Calculated properties

r2SCAN+rVV10 run on Ca(OH)I·4H2O in P-1 finished: average Bader volume of Ca = 12.0 Å^3, average Bader volume of O = 15.8 Å^3, average Bader volume of H = 2.1 Å^3, average Bader volume of I = 50.9 Å^3
r2SCAN+rVV10 run on BaAg2GeTeSe3 in P1 finished: average Bader volume of Ag = 22.6 Å^3, average Bader volume of Ba = 27.6 Å^3, average Bader volume of Ge = 16.0 Å^3, average Bader volume of Te = 37.7 Å^3, average Bader volume of Se = 31.6 Å^3